Computed values

[HSE06] tetragonal Rb2ZnF4 (rubidium tetrafluorozincate) in I4/mmm, on the lattice of Rb2CdF4: calculated direct gap Eg,dir = 7.303 eV
[HISS] hexagonal CaO (calcia) in P6_3/mmc: calculated direct gap Eg,dir = 5.949 eV [experimental value: CaO (NaCl structure, Fm-3m): smallest direct gap 6.88 eV (2 K, at X)]